Calculated properties

With DFT (PBEsol), we obtain for AuNi4 in C2/m (remark: doubtful: it relaxed to a cell whose proportions differ from the given one's by over 8%) a bulk modulus of 210 GPa.